Computed values

## LaAuSb2 (P4/nmm)
optB86b-vdW results
compressional wave velocity vp: 3.45 km/s
transverse sound velocity vt: 1.79 km/s
ΘD: 200 K